Calculated properties

Compound & Space group & System & Theory & Remark & Result \\
\hline
ordered Hf0.5Ti1.5Pt3 & Amm2 & - & DFT-LDA & doubtful: it includes the strain energy of another functional's geometry & ΔHf -1.0 eV/atom \\
SeO2 & P212121 & P substituting for O (1-fold site), 1 in 16 & r²SCAN+D3(BJ) & - & net μ_spin per cell 1 Bohr magnetons; max. atomic spin moment ms 0.491 Bohr magnetons \\